Computed values

r²SCAN gives SC16 AlAs(001) (10.4 Å thick film) a mean distance to the nearest neighbour of 2.399 Å, a distance between the film's outermost nuclei of 8.976 Å and a shortest distance between two atoms of 2.374 Å.
GGA-PBE predicts that the (001) surface of PbSeO3 (space group P21/m) (12.8 Å film) has a mean distance to the nearest neighbour of 1.885 Å, a distance between the film's outermost nuclei of 11.11 Å and a shortest distance between two atoms of 1.680 Å.
GGA-PBEsol gives As2 Ga4 In1 P3(112̄0) (space group R3m) (6.0 Å thick film) a mean distance to the nearest neighbour of 2.378 Å, a distance between the film's outermost nuclei of 4.664 Å and a shortest distance between two atoms of 2.316 Å.
GGA-PBE gives the (0001) surface of A-type Y2O3 (space group P-3m1) (11.8 Å film) a mean distance to the nearest neighbour of 2.279 Å, a distance between the film's outermost nuclei of 10.13 Å and a shortest distance between two atoms of 2.201 Å.
GGA-PBEsol gives a (110) film of GaP (about 10 Å thick, with N for the outermost P) a mean distance to the nearest neighbour of 2.129 Å, a height between the outermost atoms of 6.745 Å and a distance from a replaced site to the nearest atom of the rest of the film of 1.923 Å.
GGA-PBEsol gives CrB-type ZrSi(010) (14.8 Å thick film) a mean distance to the nearest neighbour of 2.623 Å, a distance between the film's outermost nuclei of 12.39 Å and a shortest distance between two atoms of 2.443 Å.
GGA-PBE gives In1 N4 Sc3(010) (space group C2/m) (4.9 Å thick film) a mean distance to the nearest neighbour of 2.188 Å, a distance between the film's outermost nuclei of 3.394 Å and a shortest distance between two atoms of 2.091 Å.
GGA-PBEsol gives Cu1 Mn2 Sn1(100) (space group Ama2) (4.3 Å thick film) a mean distance to the nearest neighbour of 2.588 Å, a distance between the film's outermost nuclei of 2.866 Å and a shortest distance between two atoms of 2.489 Å.
GGA-PBEsol gives Ir1 O4 W1(100) (space group Cmmm) (6.5 Å thick film) a mean distance to the nearest neighbour of 1.925 Å, a distance between the film's outermost nuclei of 6.281 Å and a shortest distance between two atoms of 1.800 Å.
PBE+D3(BJ) gives a two-dimensional structure of Ga2 In2 S1 Se3 (space group Cm) (2 monolayers) a mean distance to the nearest neighbour of 2.481 Å, a height between the outermost atoms of 13.33 Å and a mean spacing of the layers of 8.123 Å.
GGA-PBEsol predicts that monoclinic InGaO₃(100) (12.7 Å thick film) has a mean distance to the nearest neighbour of 1.908 Å, a distance between the film's outermost nuclei of 10.64 Å and a shortest distance between two atoms of 1.826 Å.
r²SCAN+D3(BJ) predicts that a two-dimensional structure of S3 Se5 Sn4 (space group Cm) (2 monolayers) has a mean distance to the nearest neighbour of 2.634 Å, a height between the outermost atoms of 9.340 Å and a mean spacing of the layers of 6.149 Å.
PBE+D3(BJ) gives a sheet of Ga2TeSe (space group R3m) (2 layers) a mean distance to the nearest neighbour of 2.513 Å, a height between the outermost atoms of 12.98 Å and a mean spacing of the layers of 8.077 Å.
r²SCAN gives Pb3 S1 Se2(010) (space group Immm) (12.1 Å thick film) a mean distance to the nearest neighbour of 2.808 Å, a distance between the film's outermost nuclei of 9.175 Å and a shortest distance between two atoms of 2.714 Å.
GGA-PBEsol gives tetragonal scheelite BiVO₄(001) (11.6 Å thick film) a mean distance to the nearest neighbour of 1.818 Å, a distance between the film's outermost nuclei of 10.40 Å and a shortest distance between two atoms of 1.662 Å.
r²SCAN gives Ga2 P1 Sb1(112̄0) (space group P3m1) (4.1 Å thick film) a mean distance to the nearest neighbour of 2.368 Å, a distance between the film's outermost nuclei of 2.949 Å and a shortest distance between two atoms of 2.288 Å.